Calculated properties

linear response in r2SCAN predicts that Ti₂SiC MAX phase has an electron-phonon coupling strength of 0.37.
linear response in PBEsol predicts that ScTi₃N₄ [Cmmm] has an electron-phonon coupling strength of 0.57.
linear response in PBEsol predicts that FeB-type titanium monosilicide [Pnma] has an electron-phonon coupling strength of 0.11.
linear response in r2SCAN predicts that AlTi₃N₄ [Pm3̄m] has an electron-phonon coupling strength of 0.73.
linear response in r2SCAN gives Sc₄Ni₂C₅ [Pmm2] an electron-phonon coupling strength of 0.26.
linear response in r2SCAN predicts that Zr₃GeO [Cmcm] has an electron-phonon coupling strength of 0.35.
linear response in r2SCAN predicts that Ti3GeC2 [P63/mmc] has an electron-phonon coupling strength of 0.28.
linear response in PBEsol predicts that ScZr₂N₃ [Immm] has an electron-phonon coupling strength of 0.47.
linear response in PBEsol predicts that Sc2Ti2N3 [C2/m] has an electron-phonon coupling strength of 0.30.
linear response in r2SCAN gives Mg7Pd2Ga2 [C2/m] an electron-phonon coupling strength of 0.30.
linear response in r2SCAN gives NaCu₄S₄ [P3̄m1] an electron-phonon coupling strength of 0.20.
linear response in r2SCAN gives TaNbB₃ [Cmcm] an electron-phonon coupling strength of 0.44.
linear response in r2SCAN gives La₄P₂Cl₃ [P3̄m1] an electron-phonon coupling strength of 0.49.
linear response in r2SCAN gives Sc₄AsSe₃ [I4/mmm] an electron-phonon coupling strength of 0.38.
linear response in r2SCAN gives Ni4Si [I4/m] an electron-phonon coupling strength of 0.17.
linear response in PBEsol gives V₃GaC [Cmcm] an electron-phonon coupling strength of 0.42.
linear response in r2SCAN gives Zr₃InC₂ MAX phase an electron-phonon coupling strength of 0.23.
linear response in r2SCAN gives Ni₂CuSi₄ [R3̄m] an electron-phonon coupling strength of 0.33.
linear response in PBEsol predicts that In₃S₄ [Fd3̄m] has an electron-phonon coupling strength of 1.20.
linear response in r2SCAN predicts that Er₂NiS [R3̄m] (spin-orbit: if heavy) has an electron-phonon coupling strength of 0.83.
linear response in r2SCAN predicts that Nb₃MoS₈ [Pm] has an electron-phonon coupling strength of 1.49.
linear response in r2SCAN gives Nb₅Ga [Cmmm] an electron-phonon coupling strength of 0.78.
linear response in r2SCAN gives Pr₁₂Ni₆Zn [Im3̄] an electron-phonon coupling strength of 0.658.
linear response in r2SCAN gives RbAg₂In₉ [I4₁/amd] an electron-phonon coupling strength of 1.36.